Simulation summary

Within hybrid DFT (HSE06), tetragonal FeIrPt₆ (space group #139) is found to have a calculated bandgap of 0.00 eV.
Within DFT (r2SCAN), a (0001) slab of TaRh₃ (thickness ≈ 11 Å, Cu substituted for the outermost Rh) is found to have an electron work function of 4.62 eV.
The (100) surface plane of tetragonal AuAg₂In (space group #139) (4.1 Å thin film) was studied in DFT (r2SCAN), where its calculated bandgap equals 0.00 eV.
The neutral Ba self-interstitial in tetragonal Ba₂ZnN₂ (space group #139) (25-atom host supercell, chemical potentials taken from the elemental phases) was studied in DFT (LDA) (remark: doubtful: it includes the strain energy of another functional's geometry), where its formation energy E_f equals 1.53 eV.
Within hybrid DFT (HSE06), Hf substituting for V in Y2V2O7 (space group Fd-3m) (1 in 8) is found to have a substitution energy of -2.63 eV.
rhombohedral Ta₂PtAl₃ (space group #166) was studied in AM05, where its electronic DOS in a window of about ±0.4 eV centered on the Fermi energy equals 0.480 states/eV per atom.
Within DFT (r2SCAN), orthorhombic ordered LaCu₂As₁.₅P₀.₅ (space group #38) is found to have an atomic volume of 18.3 Å³ per atom.
Within DFT (PBEsol), a neutral In vacancy (site 2 of 3) in CsIn5S8 (space group C2/m) (28-atom cell, from the pure elements) (remark: doubtful) is found to have a formation energy E_f of 3.72 eV.
monoclinic ordered Mg₀.₅Cd₁.₅Hf₂Pt₃ (space group #6) was studied in PET-MAD-S 1.6 (machine-learned potential), where its polycrystalline shear wave velocity equals 1.514 km s⁻¹ and its θD^el equals 190.9 K.
S replacing O (5-fold site) in orthorhombic SrSnO₃ (space group #62) (doped with 8.33% sulfur) was studied in hybrid DFT (HSE06), where its calculated maximum bandgap in the neighbourhood of the Fermi energy equals 2.531 eV and its calculated energy of the lowest unoccupied state relative to the highest occupied state equals 2.531 eV. Experiment gives undoped SrSnO3 (Pnma) a band gap of 4.16 eV.
Within DFT (PBEsol), tetragonal Y₅SnS₄ (space group #87) is found to have an atomic volume of 22.1 Å³ per atom.
ZrTiWSi2 (space group Cmmm) was studied in PET-OMAD-S (machine-learned potential), where its incompressibility equals 171 GPa.
The (11-20) surface plane of hexagonal SrPtSb (space group #187) (6.8 Å thin film) was studied in hybrid DFT (HSE06), where its electronic DOS in a window of about ±0.2 eV centered on the Fermi energy equals 0.588 states/eV per atom.
Within vdW-DF, a sheet of Co2NiTe6 (space group P-31m) (2 layers) is found to have an electronic DOS in a window of about ±0.2 eV centered on the Fermi energy of 0.485 states/eV per atom.
Within HSEsol, the (111) surface plane of cubic Ra₂Sn (space group #225) (19.6 Å thin film) (remark: doubtful: it includes the strain energy of another functional's geometry) is found to have an E_surf of 0.32 J/m^2.
Within PET-MAD-S 1.6+D3(BJ) (machine-learned potential), trigonal ordered Cd₀.₇₅Hg₀.₂₅S₀.₅Te₀.₅ (space group #156) is found to have a lowest zone-centre optic mode frequency (negative when imaginary) of 20.14 cm⁻¹.
A neutral In vacancy in V6PtIn (space group Pm-3) (32-atom cell, from the pure elements) was studied in r2SCAN+rVV10, where its formation energy E_f equals 2.95 eV.
Within r2SCAN+SOC, the (001) surface plane of tetragonal Cs₄CaF₅ (space group #87) (9.0 Å thin film) is found to have an electronic DOS in a window of about ±0.2 eV centered on the Fermi energy of 0.290 states/eV per atom.
A neutral Ba vacancy (4-fold site) in tetragonal Ba₃PtO₄ (space group #139) (32-atom host supercell, chemical potentials taken from the elemental phases) was studied in DFT (LDA) (remark: doubtful: it includes the strain energy of another functional's geometry), where its formation energy E_f equals 4.58 eV.
The (100) surface of Rb2TiCl4Br2 (space group I4/mmm) (10.7 Å film) was studied in DFT (PBEsol), where its electron affinity equals 4.84 eV.
Within HISS, a neutral Ta-on-W antisite in Ta3W2N5 (space group P-6m2) (40-atom cell) is found to have an electronic DOS in a window of about ±0.4 eV centered on the Fermi energy of 0.278 states/eV per atom.
Within MACE-MPA-0 (machine-learned potential), the (11-20) surface plane of hexagonal MnPtAl (space group #194) (6.4 Å thin film) is found to have an E_surf of 1.48 J/m^2.
tetragonal HfRuNiSi₂ (space group #119) was studied in MACE-MPA-0 (machine-learned potential), where its incompressibility equals 193 GPa.
Within hybrid DFT (HSE06), a neutral Nb vacancy (next to 1 C and 5 N) in monoclinic Ti₅Nb₃C₂N₆ (space group #6) (32-atom host supercell, chemical potentials taken from the elemental phases) (remark: doubtful: it includes the strain energy of another functional's geometry) is found to have a formation energy E_f of 2.36 eV.
Within DFT (PBEsol), the (001) surface plane of monoclinic WInO₄ (space group #14) (8.0 Å thin film) is found to have an E_surf of 0.94 J/m^2.
trigonal ScIn₂N₃ (space group #156) was studied in DFT (PBEsol), where its atomic volume equals 15.0 Å³ per atom.
C substituting for N in Fe3PtN (space group Pm-3m) (12.5% C) was studied in hybrid DFT (HSE06), where its total magnetic moment per cell equals 74.61 μ_B and its maximum local spin moment equals 3.038 μ_B.
Within DFT (r2SCAN), monoclinic Cd₅Hg₂Te₇ (space group #8) is found to have a calculated maximum bandgap in the neighbourhood of the Fermi energy of 0.435 eV and a calculated energy of the lowest unoccupied state relative to the highest occupied state of 0.435 eV.
Within DFT (PBEsol), the (0001) surface plane of trigonal Ti₄Nb₃Pt₂ (space group #164) (8.4 Å thin film) is found to have an electronic DOS in a window of about ±0.2 eV centered on the Fermi energy of 1.898 states/eV per atom.
tetragonal MgLa₂Y (space group #99) was studied in hybrid DFT (HSE06), where its calculated bandgap equals 0.00 eV.
Within DFT (r2SCAN), a neutral Pb interstitial in Zr5Pb3Se (space group P63/mcm) (36-atom cell) is found to have an electronic DOS in a window of about ±0.4 eV centered on the Fermi energy of 0.467 states/eV per atom.
trigonal Hf₂Se₃ (space group #163) was studied in vdW-DF2, where its electronic DOS in a window of about ±0.4 eV centered on the Fermi energy equals 0.519 states/eV per atom.